DFT results

[PBEsol ΔSCF on r²SCAN+rVV10 geometries] bare Rh(111) surface, surface Rh atom (bonded to 9 Rh, and to S of the adsorbate; 0.1 Å above the adsorbate-free surface's top heavy atom; one of 2 alike) beside intact adsorbed SO2, coverage 1.01 × 10¹⁴ cm⁻²: Fermi-referenced Rh 3d5/2 XPS binding energy calibrated to a single measured peak = 307.03 eV, Rh 3d5/2 binding energy shift relative to the substrate peak = -0.19 eV